amorphous phase of In-Ga-Zn-O with 1:3:2 cation stoichiometry, O atom (neighbours Ga at 1.92 Å (which has 4 O), Ga at 1.93 Å (4 O), In at 2.14 Å (5 O); 2.51 Å from the defect) at an O vacancy (charge +2; the missing O was bonded to 1 In and 3 Ga; nearest metals Ga at 2.2 Å, In at 2.3 Å, Ga at 2.5 Å, Ga at 2.6 Å and Ga at 3.0 Å) by LAK with a full core hole on r²SCAN geometries (remark: such values missed their lab check; a learned potential made the glass) → O K-edge NEXAFS onset shift referenced to the same atom without the defect -0.37 eV, O K-edge XAS centroid shift vs. the same atom in the defect-free structure 0.07 eV
interstitial H near the interface of SiO2 on Si(001), 7.1 Å into the Si from interface 1, bonded to 2 Si at charge +1, bonded to 1 Si at charge -1 by r²SCAN (remark: one site in one model; a metastable level in HSE06; the same calculation in HSE06 missed its lab check) → (+1/0) charge transition level above the Si VBM 0.62 eV
vacuum-separated ZrO₂ (111) slab containing 5 cation planes and constructed from the cubic structure (space group Fm-3m), H₂O uptake: 2 per 45 Å² per face by r²SCAN+rVV10 (remark: this method missed its lab check; the film left that phase as it relaxed, and what it became depends on the search; the bare film was held to its symmetry) → ΔE_ads per H₂O vs. the bare slab (exothermic if negative) -1.572 eV
cubic TiN (No. 225), vacancy-mediated Ni diffusion, N-site substitutional–vacancy pair, vacancy also on the N site by RPBE on r²SCAN geometries (remark: not checked against measurements; activation energies built on it missed their lab check) → migration barrier in all three dimensions 2.45 eV, highest transition-state energy among the impurity hops, referenced to the ground-state impurity–vacancy complex 1.32 eV